Simulation summary

Formula & Case & Theory & Remark & Result \\
\hline
amorphous SiO2 with 4.1 OH per nm² & reaction Ru(tmm)(CO)3 → Ru(tmm)(CO)2* + CO (Ru(tmm)(CO)3 = tricarbonyl(trimethylenemethane)ruthenium) at a full inhibitor layer of octylphosphonic acid (bound by OctPO3H2 + OH* → PC8H18O3* + H2O; 4.1 per nm²), less one molecule per cell,, 1.45 nm² cell, gas at 10 Pa & transition-state theory on HSE06-D3(BJ)//r2SCAN+rVV10 & not checked against measurements; a higher saddle may lie on the way; from a constrained structure, not a true saddle; one patch of a glass that a learned potential made; the reference layer relaxed to a lower form; the separated products may be too high; the slab has a lower form; with estimated vibrations & log10 of the net turnover frequency in s⁻¹ at 150 °C, neglecting competing reactions -25.4; log10 of the net turnover frequency in s⁻¹ at 250 °C, neglecting competing reactions -20.9; log10 of the net turnover frequency in s⁻¹ at 350 °C, neglecting competing reactions -17.8 \\
bare noncrystalline HfO$_2$ & reaction Ru(tmm)(CO)3 → Ru(tmm)(CO)2* + CO (Ru(tmm)(CO)3 = tricarbonyl(trimethylenemethane)ruthenium) at a full inhibitor layer of (dimethylamino)trimethylsilane (bound by SiMe3(NMe2) → SiC3H9* + C2H6N*; 0.8 per nm²), 1.19 nm² cell, gas at 10 Pa & transition-state theory on rev-vdW-DF2//r2SCAN+rVV10 & not checked against measurements; one patch of a glass that a learned potential made; with estimated vibrations & Arrhenius activation energy E$_a$ with the adsorbed state as initial state, T = 250 °C 1.76 eV; log10 of the first-order rate constant for reaction of the adsorbed species, in s⁻¹, at 250 °C -3.9; decadic logarithm of the reverse reaction rate constant, k in s⁻¹, at 250 °C 8.6; lg of the reactive collision probability at the surface at 250 °C -13.9 \\
clean Ru(0001) surface & reaction Ru(EtCp)(dmpd) → C14H19Ru* + H* (by C-H scission; Ru(EtCp)(dmpd) = (2,4-dimethylpentadienyl)(ethylcyclopentadienyl)ruthenium) at a full inhibitor layer of ethanol (bound by EtOH → C2H5O* + ½ H2; 5.7 per nm²), 1.57 nm² cell & r2SCAN+rVV10 & not checked against measurements; an unconfirmed saddle; the inhibitors move aside, over an unknown barrier & apparent activation energy relative to the separated reactants 1.10 eV; transition-state energy relative to the adsorbed state 1.71 eV; shift of the transition-state energy by the inhibitor, inhibited less uninhibited surface, each at its best site 2.75 eV \\
clean Cu(111) surface & reaction C4H9S* + H2O → Et2S + OH* at a full inhibitor layer of diethyl sulfide (bound by Et2S → C4H9S* + ½ H2; 2.7 per nm²), 1.48 nm² cell, gas at 10 Pa & transition-state theory on optB88-vdW//r2SCAN+rVV10 & r2SCAN+rVV10 missed its lab check on layers' densities and losses & log10 of the net turnover frequency in s⁻¹ at 150 °C, neglecting competing reactions -1.6; log10 of the net turnover frequency in s⁻¹ at 250 °C, neglecting competing reactions -1.1; log10 of the net turnover frequency in s⁻¹ at 350 °C, neglecting competing reactions -0.8; log10 of the net turnover frequency in s⁻¹ at 450 °C, neglecting competing reactions -0.5 \\
bare β-Mo2N(001) & reaction SiMe3(NMe2) → SiMe3* + NMe2* (SiMe3(NMe2) = (dimethylamino)trimethylsilane), 1.44 nm² cell & optB88-vdW//r2SCAN+rVV10 & r2SCAN+rVV10 missed its lab check on barriers; its electronic state is in doubt; r2SCAN+rVV10's magnetism here may be an artefact; the path was followed in a higher electronic state; the slab has a lower form & transition-state energy relative to the adsorbed state 1.05 eV; apparent activation energy relative to the separated reactants -0.39 eV \\
clean Rh(111) surface & reaction Ru(tmm)(CO)3 → C7H5O3Ru* + H* (by C-H scission; Ru(tmm)(CO)3 = tricarbonyl(trimethylenemethane)ruthenium) at a full inhibitor layer of aniline (bound by aniline → C6H6N* + ½ H2; 3.0 per nm²), 0.99 nm² cell & optB88-vdW//r2SCAN+rVV10 & not checked against measurements; its electronic state is in doubt; r2SCAN+rVV10's magnetism here may be an artefact & apparent activation energy relative to the separated reactants 1.23 eV; transition-state energy relative to the adsorbed state 2.15 eV; shift of the transition-state energy by the inhibitor, inhibited less uninhibited surface, each at its best site 3.89 eV; reaction energy to the adsorbed products, relative to the separated reactants 0.88 eV \\
Si(100)-(2×1):Cl with one Cl per dimer atom & tricarbonyl(trimethylenemethane)ruthenium adsorbed, 1.18 nm² cell, gas at 10 Pa & transition-state theory on ωB97M-V//r2SCAN+rVV10 & not checked against measurements & log10 of the equilibrium site occupancy (fraction of sites) by the intact molecule at 250 °C, neglecting reactions -9.8 \\
bare TiN(100) surface & reaction C5H7N2* + H2 → IMe + H* at a full inhibitor layer of 1,3-dimethylimidazol-2-ylidene (bound by IMe → C5H7N2* + ½ H2; 3.4 per nm²), 1.78 nm² cell, gas at 10 Pa & transition-state theory on rev-vdW-DF2//r2SCAN+rVV10 & r2SCAN+rVV10 missed its lab check on layers' densities and losses; a higher saddle may lie on the way & log10 of the net turnover frequency in s⁻¹ at 150 °C, neglecting competing reactions -12.1; log10 of the net turnover frequency in s⁻¹ at 250 °C, neglecting competing reactions -8.1; log10 of the net turnover frequency in s⁻¹ at 350 °C, neglecting competing reactions -5.5; log10 of the net turnover frequency in s⁻¹ at 450 °C, neglecting competing reactions -4.0 \\
fully OH-covered 4H-SiC(0001) with one OH on each top Si site & reaction O-H* + HfCp(NMe2)3 → O-Hf(C5H5)(NMe2)2* + HNMe2 (HfCp(NMe2)3 = (cyclopentadienyl)tris(dimethylamido)hafnium), 0.98 nm² cell, gas at 10 Pa & transition-state theory on optB88-vdW//r2SCAN+rVV10 & r2SCAN+rVV10 missed its lab check on sticking probabilities; a higher saddle may lie on the way; on the hexagonally stacked one of this polytype's two terraces & Arrhenius activation energy E$_a$ with the adsorbed state as initial state, T = 250 °C 0.15 eV; log10 of the first-order rate constant for reaction of the adsorbed species, in s⁻¹, at 250 °C 10.0; lg of the reactive collision probability at the surface at 250 °C -0.8 \\
clean Mo(110) surface & reaction MoF6 → MoF5* + F* at a full inhibitor layer of 3-hexyne (bound by hexyne → C6H9* + ½ H2; 3.3 per nm²), 1.54 nm² cell, gas at 10 Pa & transition-state theory on rev-vdW-DF2//r2SCAN+rVV10 & not checked against measurements; from a constrained structure, not a true saddle; the adsorbed precursor is ionized, so this holds only at about one per cell; the rate leaves out the wait in a deeper state, so may be far too fast; the top may be a constrained point on the way into the layer; with estimated vibrations & Arrhenius activation energy E$_a$ with the adsorbed state as initial state, T = 400 °C 1.02 eV; log10 of the site-normalized forward reaction rate in s⁻¹ at 400 °C, treating the reaction as irreversible 1.3 \\
OH/H-terminated Si$_{0.5}$Ge$_{0.5}$(100) (Si-OH and Ge-H on every dimer, alternating from side to side along the row) & reaction O-H* + MoO2Cl2 → O-MoO2Cl* + HCl, 1.22 nm² cell & r2SCAN+rVV10 & this method missed its lab check on barriers; a lower, reacted state exists; one random arrangement of the alloy & transition-state energy relative to the adsorbed state 0.67 eV \\
clean C54-TiSi$_2$(001) & reaction C4H9S* → C4H9* + S* at a full inhibitor layer of butanethiol (bound by BuSH → C4H9S* + H*; 5.1 per nm²), 1.57 nm² cell & transition-state theory on r2SCAN+rVV10 & this method missed its lab check on layers' densities and losses; the slab has a lower form; with estimated vibrations & activation energy of the forward reaction from the local Arrhenius slope at 250 °C 0.92 eV; log10(A/s⁻¹) for the forward reaction at 250 °C 13.7; log10 of the forward rate coefficient in s⁻¹ at 250 °C 4.8; log10 of the site-normalized forward reaction rate in s⁻¹ at 250 °C, treating the reaction as irreversible 4.8 \\
disordered RuO$_2$ adlayer on Ru(0001) with surface OH coverage of 3.8 per nm² (model of native RuOx on Ru) & reaction O-H* + Hf(NMe2)4 → O-Hf(NMe2)3* + HNMe2 (Hf(NMe2)4 = tetrakis(dimethylamido)hafnium) at a full inhibitor layer of 3-hexyne (bound by hexyne → C6H10*; 0.6 per nm²), 1.57 nm² cell & r2SCAN+rVV10 & an unconfirmed saddle; one patch of a glass that a learned potential made & atoms-in-molecules (AIM) charge of the reacting O atom at the transition state -1.13 e; atoms-in-molecules (AIM) charge of the reacting H atom at the transition state 0.58 e; atoms-in-molecules (AIM) charge of the reacting Hf atom at the transition state 2.48 e; atoms-in-molecules (AIM) charge of the reacting N atom at the transition state -1.23 e \\
clean W(110) surface & reaction HfCp(NMe2)3 → Hf(C5H5)(NMe2)2* + NMe2* (HfCp(NMe2)3 = (cyclopentadienyl)tris(dimethylamido)hafnium) at a full inhibitor layer of (dimethylamino)dimethyl(octyl)silane (bound by SiMe2(nOct)(NMe2) → SiC11H26N* + CH3*; 1.3 per nm²), 1.48 nm² cell, gas at 10 Pa & transition-state theory on r2SCAN+rVV10 & not checked against measurements; an unconfirmed saddle; the inhibitors move aside, over an unknown barrier; with estimated vibrations & base-10 logarithm of the Arrhenius A factor for reaction from the adsorbed precursor state in s⁻¹ at 250 °C 8.2; log10 of the first-order rate constant for reaction of the adsorbed species, in s⁻¹, at 250 °C -8.7 \\
a-Al$_2$O$_3$ slab with 7.2 surface OH per nm² & WOCl4 adsorbed on a full inhibitor layer of aniline (bound by aniline + OH* → C6H6N* + H2O; 4.5 per nm²), less one molecule per cell,, 1.11 nm² cell & rev-vdW-DF2//r2SCAN+rVV10 & not checked against measurements; one patch of a glass that a learned potential made; the slab has a lower form & ΔE$_{ads}$ for the molecularly adsorbed state (negative = stable) -0.59 eV \\
product state of O-H* + Ru(dmpd)2 → O-Ru(dmpd)* + Hdmpd on amorphous Ta$_2$O$_5$ with 4.7 OH per nm² & reaction Ru(dmpd)* + H2 → RuH(dmpd)* + H* (with that H on an atom that held the fragment), 1.27 nm² cell & r2SCAN+rVV10 & an unconfirmed saddle; one patch of a glass that a learned potential made; the precursor's own reaction is doubtful; the slab has a lower form & H–O separation at the saddle point for the bond that forms 1.09 angstrom; Ru–H separation at the saddle point for the bond that forms 1.72 angstrom; interatomic H–H distance at the TS for a bond that breaks 1.28 angstrom; lower limit on the imaginary-mode wavenumber at the TS 155 1/cm \\
bare Co(0001) & bis(ethylbenzene)molybdenum adsorbed, 1.47 nm² cell & r2SCAN+rVV10 & a structure isn't fully relaxed; the adsorbed molecule has a nearly broken bond & ΔE$_{ads}$ for the molecularly adsorbed state (negative = stable) -2.00 eV \\
amorphous WO3 with 4.1 OH per nm² (a model of tungsten's native oxide), carrying the product of O-H* + Mo(cht)(CO)3 → O-Mo(CO)3(cht·H)* & reaction Mo(CO)3(cht·H)* + H2 → MoH(CO)3* + cht·H2, 1.46 nm² cell & r2SCAN+rVV10 & one patch of a glass that a learned potential made; other bonds change too; the precursor's own reaction is doubtful & product-state length of the newly formed Mo–H bond 1.74 angstrom \\
hydroxylated monoclinic ZrO2(-111), with 4.5 bridging OH per nm², carrying the product of O-H* + Mo(NtBu)2(NMe2)2 → O-Mo(NtBu)2(NMe2)* + HNMe2 & H2 adsorbed, 1.33 nm² cell, gas at 10 Pa & transition-state theory on optB88-vdW//r2SCAN+rVV10 & not checked against measurements & log10 of the equilibrium site occupancy (fraction of sites) by the intact molecule at 250 °C, neglecting reactions -7.5 \\
a-MoO$_3$ with 4.1 OH/nm² (Mo native oxide model) & reaction O-H* + MoO2Cl2 → O-MoO2Cl* + HCl at a full inhibitor layer of ethanol (bound by EtOH + OH* → C2H5O* + H2O; 3.4 per nm²), 1.46 nm² cell & optB88-vdW//r2SCAN+rVV10 & not checked against measurements; from a constrained structure, not a true saddle; one patch of a glass that a learned potential made & apparent activation energy relative to the separated reactants 0.02 eV; transition-state energy relative to the adsorbed state 0.88 eV; shift of the transition-state energy by the inhibitor, inhibited less uninhibited surface, each at its best site 0.03 eV \\
a-Si$_3$N$_4$ surface bearing 4.3 NH$_2$ groups and 4.3 NH groups per nm² & reaction N-H* + Ir(MeCp)(chd) → N-Ir(MeCp)(chd·H)* (Ir(MeCp)(chd) = (1,3-cyclohexadiene)(methylcyclopentadienyl)iridium), 1.16 nm² cell & ωB97M-V//r2SCAN+rVV10 & not checked against measurements; its edge-sharing tetrahedra may be unusually reactive; one patch of a glass that a learned potential made; the slab has a lower form & E(adsorbed products) − E(separated reactants), with the surface annealed 0.12 eV \\
NiSi(010) (bare, space group Pnma, shortest axis b) & reaction [C6H5N]H* + Hf(NMe2)4 → [C6H5N]Hf(NMe2)3* + HNMe2 (Hf(NMe2)4 = tetrakis(dimethylamido)hafnium) at a full inhibitor layer of aniline (bound by aniline → C6H6N* + H*; 2.7 per nm²), less one molecule per cell,, 1.13 nm² cell & rev-vdW-DF2//r2SCAN+rVV10 & not checked against measurements; the slab has a lower form & apparent activation energy relative to the separated reactants -0.43 eV; transition-state energy relative to the adsorbed state 0.57 eV; reaction energy to the adsorbed products, relative to the separated reactants -1.20 eV; reaction energy including product desorption, relative to the separated reactants -1.39 eV \\
clean Pt(111) surface & tricarbonyl(trimethylenemethane)ruthenium adsorbed on a full inhibitor layer of acetic acid (bound by AcOH → C2H3O2* + ½ H2; 7.2 per nm²), 1.67 nm² cell & r2SCAN+rVV10 & not checked against measurements & ΔE$_{ads}$ for the molecularly adsorbed state (negative = stable) -0.38 eV \\
hydroxyl-covered wurtzite ZnO(0001) (bridging OH coverage 5.6 nm⁻²) & reaction Ru(tmm)(CO)3 → RuC7H6O3* (in which the surface's O-H bond parts; Ru(tmm)(CO)3 = tricarbonyl(trimethylenemethane)ruthenium) at a full inhibitor layer of (dimethylamino)trimethylsilane (bound by SiMe3(NMe2) + H* → SiC3H9* + C2H7N; 2.8 per nm²), less one molecule per cell,, 1.44 nm² cell, gas at 10 Pa & transition-state theory on r2SCAN+rVV10 & not checked against measurements; the polar slab has an unscreened field; with estimated vibrations & Arrhenius activation energy E$_a$ with the adsorbed state as initial state, T = 250 °C 0.62 eV; base-10 logarithm of the Arrhenius A factor for reaction from the adsorbed precursor state in s⁻¹ at 250 °C 11.9; log10 of the first-order rate constant for reaction of the adsorbed species, in s⁻¹, at 250 °C 6.0; log10 of the site-normalized forward reaction rate in s⁻¹ at 250 °C, treating the reaction as irreversible -0.2 \\